First-principles data

clean RuAl(110), surface Al atom (bonded to 6 Ru and 2 Al, and to N and Si of the adsorbate; 0.2 Å above the adsorbate-free surface's top heavy atom) beside reacted SiH3(NMe2) (split into C2H7NSi (on Al and Ru) and 2 × H (on Ru)), adsorbate coverage of 1.00 per nm² by r²SCAN+rVV10 (remark: other products may be lower) -> smallest bond length d(Al–Ru) 2.58 Å, longest Al–Ru bond 2.70 Å, shortest Al-Al bond distance 2.99 Å, max. Al-Al bond distance 3.00 Å, aluminum–nitrogen bond distance to the adsorbate 2.12 Å, aluminum–silicon bond distance to the adsorbate 2.60 Å